Calculated properties

Crystal; System; Functional; Result
fourth transition state in the aqueous cleavage of the Si-O bond of SiF3-OAl(OH)2(H2O) (a cluster model of a silicate of Al) by water (helped by H3PO4); "3 further explicit waters, etchant at 1 mol/L, associative path; at this point: Si-O breaks"; ωB97M-V/SMD//B3LYP-D4; "Si-O Wiberg bond order (bond to the leaving group) 0.17; intrinsic atomic orbital charge on the central Si 1.97 e; intrinsic atomic orbital charge on the leaving O -0.86 e"
first transition state in the aqueous cleavage of the Si-O bond of Si(OH)2-O in the ring Si(OH)2O(SiH2O)4 (a cluster model of SiO2) by HO2⁻ (keeping its O-O bond); "3 further explicit waters, etchant at 1 mol/L, associative path; at this point: Si-O forms"; ωB97M-V/SMD//B3LYP-D4; "Si-O Wiberg bond order (bond to the leaving group) 0.67; intrinsic atomic orbital charge on the central Si 1.88 e; intrinsic atomic orbital charge on the leaving O -1.01 e; Si-O Wiberg bond order (forming bond) 0.21"
second transition state in the aqueous cleavage of the Si-O bond of SiF3-OAl(OH)3⁻ (a cluster model of a silicate of Al) by water (helped by H3PO4); "3 further explicit waters, etchant at 1 mol/L, associative path; at this point: 2 H transfers"; ωB97M-V/SMD//B3LYP-D4; "Si-O Wiberg bond order (bond to the leaving group) 0.66; intrinsic atomic orbital charge on the central Si 2.00 e; intrinsic atomic orbital charge on the leaving O -0.93 e"
second intermediate in the aqueous cleavage of the Si-O bond of SiF3-OAl(OH)3⁻ (a cluster model of a silicate of Al) by water; "3 further explicit waters, in pure water, associative path; at this point: adduct"; ωB97M-V/SMD//B3LYP-D4; "Si-O Wiberg bond order (bond to the leaving group) 0.77; intrinsic atomic orbital charge on the central Si 1.98 e; intrinsic atomic orbital charge on the leaving O -1.08 e"
the intermediate in the aqueous cleavage of the Si-O bond of Si(OH)2F-OH by OH⁻; "3 further explicit waters, etchant at 1 mol/L, associative path; at this point: adduct"; ωB97M-V/SMD//B3LYP-D4; "Si-O Wiberg bond order (bond to the leaving group) 0.57; intrinsic atomic orbital charge on the central Si 1.91 e; intrinsic atomic orbital charge on the leaving O -0.91 e"
third transition state in the aqueous cleavage of the Si-O bond of Si-OH at a corner of the cage Si4O6, whose other corners bear H (a cluster model of SiO2) by acid hydrolysis with H3O⁺; "3 further explicit waters, etchant at 1 mol/L, associative path; at this point: H transfer"; ωB97M-V/SMD//B3LYP-D4; "Si-O Wiberg bond order (bond to the leaving group) 0.54; intrinsic atomic orbital charge on the central Si 1.89 e; intrinsic atomic orbital charge on the leaving O -0.69 e"
third transition state for Si–O bond cleavage in Si(OSiH3)F2-OSiH3 (SiO2 cluster model) by H3PO4 in water; "6 further explicit waters, etchant at 1 mol/L, associative path; at this point: Si-O breaks"; ωB97M-V/SMD//B3LYP-D4; "Si-O Wiberg bond order (bond to the leaving group) 0.25; intrinsic atomic orbital charge on the central Si 2.00 e; intrinsic atomic orbital charge on the leaving O -0.85 e"
the third transition state in the aqueous cleavage of the Si-O bond of Si(C6H5)(OH)2-OSiH3 (a cluster model of a low-k film or a silane's monolayer) by HF2⁻; "3 further explicit waters, etchant at 1 mol/L, associative path; at this point: Si-O breaks"; ωB97M-V/SMD//B3LYP-D4; "Si-O Wiberg bond order (bond to the leaving group) 0.19; intrinsic atomic orbital charge on the central Si 1.84 e; intrinsic atomic orbital charge on the leaving O -0.89 e"
2nd TS for Si-O cleavage with HF2⁻(aq) as the etching species and the Si(OSiH3)F2-OSiH3 cluster standing in for SiO2; "1 further explicit water, etchant at 1 mol/L, associative path; at this point: Si-O forms"; ωB97M-V/SMD//B3LYP-D4; "Si-O Wiberg bond order (bond to the leaving group) 0.67; intrinsic atomic orbital charge on the central Si 1.98 e; intrinsic atomic orbital charge on the leaving O -1.03 e; Si-O Wiberg bond order (forming bond) 0.06"
the transition state in the aqueous cleavage of the Si-O bond of Si(C(CH3)3)(CH3)2-OSiH3 (a cluster model of a silylated oxide or low-k film) by water (helped by H3PO4); "3 further explicit waters, etchant at 1 mol/L, direct path with no adduct; at this point: Si-O forms, Si-O breaks and 2 H transfers"; ωB97M-V/SMD//B3LYP-D4; "Si-O Wiberg bond order (bond to the leaving group) 0.20; intrinsic atomic orbital charge on the central Si 1.46 e; intrinsic atomic orbital charge on the leaving O -0.87 e; Si-O Wiberg bond order (forming bond) 0.43"
first transition state in the aqueous cleavage of the Si-O bond of SiF3-OAl(OH)2(H2O) (a cluster model of a silicate of Al) by HF with H3O⁺; "3 further explicit waters, etchant at 1 mol/L, its parts already together, associative path; at this point: Si-F forms"; ωB97M-V/SMD//B3LYP-D4; "Si-O Wiberg bond order (bond to the leaving group) 0.88; intrinsic atomic orbital charge on the central Si 2.05 e; intrinsic atomic orbital charge on the leaving O -1.06 e; Si-F Wiberg bond order (forming bond) 0.20"
fourth intermediate in the aqueous cleavage of the Si-O bond of SiF2-O in the ring SiF2O(SiH2O) (a cluster model of strained SiO2) by H3PO4; "3 further explicit waters, etchant at 1 mol/L, associative path; at this point: adduct"; ωB97M-V/SMD//B3LYP-D4; "Si-O Wiberg bond order (bond to the leaving group) 0.38; intrinsic atomic orbital charge on the central Si 1.93 e; intrinsic atomic orbital charge on the leaving O -0.87 e"
the first intermediate in the aqueous cleavage of the Si-O bond of SiF3-OSi(OH)3 (a cluster model of SiO2) by F⁻; "2 further explicit waters, etchant at 1 mol/L, associative path; at this point: adduct"; ωB97M-V/SMD//B3LYP-D4; "Si-O Wiberg bond order (bond to the leaving group) 0.70; intrinsic atomic orbital charge on the central Si 2.05 e; intrinsic atomic orbital charge on the leaving O -1.03 e"
the second intermediate in the aqueous cleavage of the Si-O bond of SiF3-OTi(OH)3 (a cluster model of a silicate of Ti) by H3PO4; "3 further explicit waters, etchant at 1 mol/L, associative path; at this point: adduct"; ωB97M-V/SMD//B3LYP-D4; "Si-O Wiberg bond order (bond to the leaving group) 0.67; intrinsic atomic orbital charge on the central Si 2.01 e; intrinsic atomic orbital charge on the leaving O -0.88 e"
intermediate, Si-O cleavage in Si(OH)2F-OSi(OH)3 by H2O (aq), cluster model of SiO2; "no further explicit waters, etchant at 1 mol/L, associative path; at this point: adduct"; ωB97M-V/SMD//B3LYP-D4; "Si-O Wiberg bond order (bond to the leaving group) 0.68; intrinsic atomic orbital charge on the central Si 1.96 e; intrinsic atomic orbital charge on the leaving O -1.03 e"
the second intermediate in the aqueous cleavage of the Si-O bond of Si(OH)2-O in the ring Si(OH)2O(SiH2O)2 (a cluster model of strained SiO2) by HF with HCl; "3 further explicit waters, etchant at 1 mol/L, its parts already together, associative path; at this point: adduct"; ωB97M-V/SMD//B3LYP-D4; "Si-O Wiberg bond order (bond to the leaving group) 0.51; intrinsic atomic orbital charge on the central Si 1.92 e; intrinsic atomic orbital charge on the leaving O -1.00 e; Si-F Wiberg bond order (new bond) 0.49"